Simulation summary

[DFT-PBEsol] Pt2AuCu (space group P4mm): lowest ω_opt(Γ) (< 0 if imaginary) = 70.94 cm^-1, 300 K lattice-scattering resistivity in the basal plane = 7.753 micro-ohm cm, phonon-limited electrical resistivity ρ_c at 300 K = 9.849 micro-ohm cm, electron-phonon coupling constant λ = 0.355, electron MFP at 300 K = 12.81 nm
[DFT-r2SCAN] KRhF6 (potassium rhodium fluoride) (space group R-3), under 5 GPa pressure: lowest ω_opt(Γ) (< 0 if imaginary) = -385.4 cm^-1
[DFT-HSE06] BaLaRh2Ge2 (barium lanthanum rhodium germanide) (space group P4mm) (remark: doubtful: it relaxed to a cell whose proportions differ from the given one's by over 8%): lowest ω_opt(Γ) (< 0 if imaginary) = 76.05 cm^-1
[PET-OMAD-S (machine-learned potential)] Na3YO3 (sodium yttrium oxide) (space group Pm-3m): lowest ω_opt(Γ) (< 0 if imaginary) = 132.2 cm^-1, κ_l,avg (300 K) = 8.890 W/(m K), κ_l,avg (300 K, no isotope scattering) = 8.892 W/(m K)
[PET-OMat-S (machine-learned potential)] Ag-Ta-W-Mo compound AgTaWMo (space group Pm): lowest ω_opt(Γ) (< 0 if imaginary) = 69.85 cm^-1
[DFT-r2SCAN] zirconium molybdate (ZrMo2O8) (space group C2/c), [100] axis strained uniaxially by +1%: lowest ω_opt(Γ) (< 0 if imaginary) = 64.75 cm^-1, ε_∞ (isotropic average) = 4.575, direction-averaged n(0) = 2.139
[PET-OMAD-S (machine-learned potential)] La2ZrN3 (lanthanum zirconium nitride) (space group P-3m1): lowest ω_opt(Γ) (< 0 if imaginary) = 59.50 cm^-1
[DFT-PBEsol] La-Pd-Au compound LaPd2Au4 (space group I4/mmm): lowest ω_opt(Γ) (< 0 if imaginary) = 50.86 cm^-1, 300 K lattice-scattering resistivity in the basal plane = 10.35 micro-ohm cm, phonon-limited electrical resistivity ρ_c at 300 K = 27.11 micro-ohm cm, electron-phonon coupling constant λ = 0.217, electron MFP at 300 K = 13.43 nm
[AM05] Mo-Pt-Al compound MoPt3Al2 (space group P4/mmm): lowest ω_opt(Γ) (< 0 if imaginary) = 55.83 cm^-1
[rVV10] Re2SSe3 (space group P-3m1): lowest ω_opt(Γ) (< 0 if imaginary) = -222.7 cm^-1
[r2SCAN+D3(BJ)] SrCaBi4O8 (space group Cm), +1.2% biaxial strain in the (100) plane: lowest ω_opt(Γ) (< 0 if imaginary) = 33.15 cm^-1
[DFT-r2SCAN] Mg-Rh-Zn compound MgRhZn (space group Amm2), +2% biaxial strain parallel to (100): lowest ω_opt(Γ) (< 0 if imaginary) = 83.86 cm^-1